Calculated properties

1. gas-phase dissociative ionization e⁻ + Hdmamp → CH2NMe2 + (CH3)2COH⁺ + 2 e⁻, parent molecule: 1-dimethylamino-2-methyl-2-propanol: r2SCAN-D4//ωB97X-D3(BJ) thermochemical threshold energy at 0 K 9.05 eV
2. dissociative attachment of a free electron to InOI (gas phase, products InI⁻ and O): ωB97M-V//ωB97X-D3(BJ) (remark: not checked against measurements) thermochemical threshold energy at 0 K 1.55 eV
3. gas-phase dissociative ionization e⁻ + MeNH2 → CH2NH2 + H⁺ + 2 e⁻, parent molecule: methylamine: CCSD(T)//ωB97X-D3(BJ) thermochemical threshold energy at 0 K 17.54 eV
4. dissociative ionization of gas-phase YCl2I by electron impact to give YCl2⁺ + I + 2e⁻: r2SCAN-D4//ωB97X-D3(BJ) (remark: not checked against measurements) thermochemical threshold energy at 0 K 10.40 eV